Simulation summary

| compound | case | functional | remark | Bader charge transfer per unit area, C (positive when the C donates electrons) [e/nm²] |
|---|---|---|---|---|
| junction of two fcc Ir(111) electrodes with 3.5 C atoms per nm² between them | listed from the bottom up, close-packed rows parallel, the two leads aligned | DFT-r2SCAN | an idealized interface | -1.2 |